According to r2SCAN, the coherent twin boundary through the cations on (111) in TiN (space group Fm-3m) (remark: not checked against measurements) has a fault energy of 437 mJ/m².

According to HSE06 on r2SCAN geometries, the (111) intrinsic stacking fault in a zinc-blende In0.75Al0.25P random alloy (without segregation) (remark: the same calculation in r2SCAN missed its lab check) has a fault energy of 16.4 mJ/m².

According to PBEsol on r2SCAN geometries, the superlattice intrinsic stacking fault (SISF) on (111) in cubic AuCu3 (space group Pm-3m) (with a shift of 1/3[-1-12], under 2% tensile biaxial strain in the plane) (remark: the same calculation in r2SCAN missed its lab check) has a fault energy of 84.9 mJ/m².

According to HSE06 on r2SCAN geometries, the ISF lying in the (111) plane of cubic GaP (space group F-43m) has a fault energy of 39.1 mJ/m².

According to HSE06 on r2SCAN geometries, the four-layer hexagonal inclusion on (111) in cubic SeZn (space group F-43m) (both faces together) (remark: not checked against measurements) has a fault energy of 26.9 mJ/m².

According to HSE06 on r2SCAN geometries, the intrinsic stacking fault on (111) in a random zinc-blende In0.25Al0.75P alloy (without segregation) (remark: the same calculation in r2SCAN missed its lab check) has a fault energy of 17.4 mJ/m².

At the RPBE on r2SCAN geometries level, the (110) stacking fault in tetragonal MoSi2 (space group I4/mmm) (with a shift of 1/4[1-11]) (remark: the same calculation in r2SCAN missed its lab check) shows a fault energy of 284 mJ/m².

According to RPBE on r2SCAN geometries, the four-layer ABC-stacked (cubic) inclusion on (0001) in hexagonal Zr (space group P63/mmc) (both faces together) (remark: not checked against measurements) has a fault energy of 382 mJ/m².

At the r2SCAN level, the ISF lying in the (111) plane of cubic GaSb (space group F-43m) (in a short supercell) (remark: this method missed its lab check on alloys) shows a fault energy of 47.8 mJ/m².

According to LDA on r2SCAN geometries, the antiphase domain boundary on (110) in cubic AlRu (space group Pm-3m) (with a shift of 1/2[1-11], after sliding sideways from the ideal structure, under 3% tensile strain along the plane's normal, counting the work against that constant stress) (remark: the same calculation in r2SCAN missed its lab check) has a fault energy of 425 mJ/m².

According to PBEsol on r2SCAN geometries, the antiphase domain boundary on (110) in cubic AsB (space group F-43m) (after sliding sideways from the ideal structure, with 2×10²⁰ free holes per cm³) (remark: not checked against measurements) has a fault energy of 281 mJ/m².

At the r2SCAN level, the I2 stacking fault on (0001) in a random wurtzite Al0.833Y0.167N alloy (without segregation) (remark: this method missed its lab check; one plane may not have kept its fault) shows a fault energy of 323 mJ/m².

At the r2SCAN level, the ISF lying in the (111) plane of cubic CdTe (space group F-43m) (under 3% compressive strain along the plane's normal, counting the work against that constant stress) (remark: not checked against measurements) shows a fault energy of 13.8 mJ/m².

According to PBEsol on r2SCAN geometries, the antiphase boundary on (112) in BP (space group F-43m) (mean of two inequivalent boundaries) (remark: not checked against measurements) has a fault energy of 968 mJ/m².

According to LDA on r2SCAN geometries, the I1 stacking fault on (0001) in Os (space group P63/mmc) (under 2% compressive biaxial strain in the plane) (remark: not checked against measurements) has a fault energy of 374 mJ/m².

According to LDA on r2SCAN geometries, the coherent (112) twin boundary in cubic W (space group Im-3m) (under 2% tensile biaxial strain in the plane) (remark: not checked against measurements) has a fault energy of 775 mJ/m².

At the HSE06 on r2SCAN geometries level, the antiphase domain boundary on (110) in cubic InSb (space group F-43m) (after sliding sideways from the ideal structure, under 3% tensile strain along the plane's normal, counting the work against that constant stress) (remark: not checked against measurements; the cell has little or no gap) shows a fault energy of 218 mJ/m².

According to RPBE on r2SCAN geometries, random fcc Cu0.917Si0.083 alloy with an intrinsic stacking fault on (111) (without segregation) (remark: the same calculation in r2SCAN missed its lab check) has a fault energy of -5.5 mJ/m².

According to r2SCAN, the extrinsic stacking fault on (111) in InP (space group F-43m) (remark: not checked against measurements) has a fault energy of 19.0 mJ/m² and a fault energy before relaxation of 19.5 mJ/m².

At the PBEsol on r2SCAN geometries level, the coherent (111) twin boundary in cubic AsGa (space group F-43m) (a rotation twin, with 2×10²⁰ free holes per cm³) (remark: not checked against measurements) shows a fault energy of 22.4 mJ/m².

At the RPBE on r2SCAN geometries level, the coherent (10-11) twin boundary in hexagonal Be (space group P63/mmc) (remark: not checked against measurements) shows a fault energy of 422 mJ/m².

According to RPBE on r2SCAN geometries, random fcc Au0.75Pd0.25 alloy with an intrinsic stacking fault on (111) (without segregation) (remark: the same calculation in r2SCAN missed its lab check) has a fault energy of 62.3 mJ/m².

According to PBEsol on r2SCAN geometries, the I1 stacking fault on (0001) in Ti (space group P63/mmc) (under 2% tensile biaxial strain in the plane) (remark: not checked against measurements) has a fault energy of 191 mJ/m².

At the r2SCAN level, the coherent twin boundary on (111) in AlSb (space group F-43m) (a rotation twin, with 10×10²⁰ free holes per cm³) (remark: not checked against measurements) shows a fault energy of 12.2 mJ/m².

At the HSE06 on r2SCAN geometries level, the coherent (111) twin boundary in cubic CSi (space group F-43m) (a rotation twin, with 2×10²⁰ free electrons per cm³) (remark: not checked against measurements; the cell has little or no gap) shows a fault energy of 1.3 mJ/m².

According to PBEsol on r2SCAN geometries, the intrinsic stacking fault on (111) in a random fcc Cu0.667Zn0.333 alloy (without segregation) (remark: the same calculation in r2SCAN missed its lab check) has a fault energy of -14.0 mJ/m².

According to r2SCAN, the inclusion of four hexagonally stacked layers on (111) in Au (space group Fm-3m) (both faces together) (remark: not checked against measurements) has a fault energy of 64.0 mJ/m² and a fault energy before relaxation of 73.2 mJ/m².

According to HSE06 on r2SCAN geometries, the (0001) intrinsic stacking fault with ...ABABCACA... stacking in hexagonal OZn (space group P63mc) (under 2% tensile biaxial strain in the plane) (remark: not checked against measurements) has a fault energy of 117 mJ/m².

At the PBEsol on r2SCAN geometries level, the intrinsic stacking fault on (111) in ZnS (space group F-43m) (under 3% compressive strain along the plane's normal, counting the work against that constant stress) (remark: not checked against measurements) shows a fault energy of 22.2 mJ/m².

At the LDA on r2SCAN geometries level, the Holt-type inversion domain boundary on (10-10) in hexagonal BN (space group P63mc) (remark: not checked against measurements) shows a fault energy of 5372 mJ/m².

According to HSE06 on r2SCAN geometries, the intrinsic stacking fault on (111) in a random zinc-blende ZnSe0.5S0.5 alloy (without segregation) (remark: the same calculation in r2SCAN missed its lab check) has a fault energy of 9.0 mJ/m².

According to RPBE on r2SCAN geometries, random fcc Cu0.917Pd0.083 alloy with an intrinsic stacking fault on (111) (without segregation) (remark: the same calculation in r2SCAN missed its lab check) has a fault energy of 50.2 mJ/m².